Calculations on Th2CN [R-3m] with linear response in PBEsol yield an electron-phonon interaction constant λ of 0.52.
Calculations on PtHg [P4/mmm] with linear response in PBEsol yield an electron-phonon interaction constant λ of 0.15.